(100)-oriented orthorhombic intermetallic Pd$_2$Al surface (Pnma, no. 62), 10.8 Å film by HISS+SOC → work function 4.27 eV